Simulation summary

In2GaAlP4 (#7); r2SCAN (remark: without LO-TO splitting); top zone-centre optical mode: 430 cm-1
TiNi2Zn2 (#139); PBE; net spin moment: 0.0 μ_B/atom
NbO2Br (#129); r2SCAN+rVV10; average volume per atom: 21 A^3/atom
Rb2LiVO4 (#36), wavelength: 1064; at 1064 nm, r2SCAN carried to HSE06's gap by Miller's rule; effective nonlinear coefficient d_eff at 1064 nm in the optimum phase-matching direction: 0.00 pm/V; d_eff²/n³ for phase-matched SHG at 1064 nm: 0.00 pm²/V²; powder SHG coefficient at 1064 nm: 1.20 pm/V; largest second-harmonic d coefficient for all-parallel polarisations at a fundamental wavelength of 1064 nm: 1.98 pm/V
Ca3Cd2 (#127); r2SCAN, for the best-conducting or the mean polarisation; energy ħω_pl of the lowest plasma resonance (highest-conductivity or mean polarisation): 8.65 eV
rock-salt TlCl (Fm-3m); optB86b-vdW; net spin moment: 0.0 μ_B/atom
Ge2SiTe3 (#156); r2SCAN; net spin moment: 0.0 μ_B/atom
Na2PdSn3 (#123); r2SCAN+rVV10; net spin moment: 0.0 μ_B/atom
TlGa2Cl7 (#5); r2SCAN; D_calc: 3.19 g/cc; energy above the convex hull of competing phases: -2 meV atom⁻¹; cohesive energy per atom: 3.03 eV per atom
Zn2GeO4 (Pbam); r2SCAN; electron effective mass: 0.24 m_e
CuRhO2 (#194), temperature: 300; r2SCAN; lattice thermal conductivity along the most conductive direction at 300 K (BTE, r2SCAN): 86.60 W/(m·K); mean κ_lat at 300 K with no phonon–isotope scattering (r2SCAN phonon BTE): 88.30 W/(m·K); four-phonon (4ph) share of scattering among the phonons responsible for heat transport at 300 K from the Peierls–Boltzmann equation in r2SCAN: 13 %; r2SCAN BTE mean free path Λ50 at 50% thermal conductivity accumulation at 300 K: 126.6 nm; lattice thermal conductivity κa at 300 K from r2SCAN BTE calculations: 83.99 W/(m·K); r2SCAN lattice thermal conductivity κL in the b direction at 300 K from the phonon Boltzmann equation: 83.99 W/(m·K)
Ba9HfSn8O27 (#148); r2SCAN; calculated E_gap: 2.2 eV
Li2ZrF6 (#14); r2SCAN, of the electrons alone, at long wavelengths; refr. index: 1.528; optical anisotropy Δn: 0.036
Ba3Zn2As4 (#12); r2SCAN; net spin moment: 0.0 μ_B/atom
Ba3Al2Ge2 (#71); r2SCAN; phonon-limited resistivity along the most conductive direction at 300 K: 50.78 micro-ohm cm; ratio of the resistivity along the least conductive direction to that along the most conductive: 21.43; phonon contribution to the resistivity at 77 K (Ziman formula, r2SCAN meta-GGA): 18.34 micro-ohm cm; r2SCAN phonon-limited TCR at 300 K: 0.355 % per K; Drude momentum relaxation time at T = 300 K calculated with r²SCAN: 11.3 fs; intraband plasma energy at the r2SCAN level: 2.07 eV
AgTaWO6 (#44); r2SCAN; formation enthalpy: -2.2 eV per atom
θ-CuGa2; isotropic Eliashberg theory in PBEsol; superconducting transition temperature from isotropic Eliashberg theory: 0.1 K
Li3Th2AgSi4 (#21); r2SCAN; D_calc: 6.29 g/cc; energy above the convex hull of competing phases: 4 meV atom⁻¹; cohesive energy per atom: 4.32 eV per atom; density of states at the Fermi energy: 0.32 per eV per atom
RhAu3Sn4 (P-3m1); r2SCAN+rVV10; energy width of the hyperbolic regime: 0.00 eV; chroma: 5; L*: 86; a* (+ red, − green): -1; colour coordinate b*: 5; minimum plasma frequency over polarization directions: 4.87 eV
La2Mg2BeSi3 (#38); r2SCAN; formation enthalpy: -0.6 eV per atom
LiInSnTe4 (#82); r2SCAN+rVV10; formation enthalpy: -0.5 eV per atom
NaCdSb (#62); r2SCAN+rVV10; average volume per atom: 26 A^3/atom
Lu3In3SiF22 (#225); r2SCAN; high-frequency dielectric constant ε∞: 2.00; wavenumber of the lowest optical phonon at the Γ point: -31 cm-1; highest Γ-point phonon frequency including LO–TO splitting: 747 cm-1
AgCdAsO4 (Fdd2); r2SCAN; net spin moment: 0.0 μ_B/atom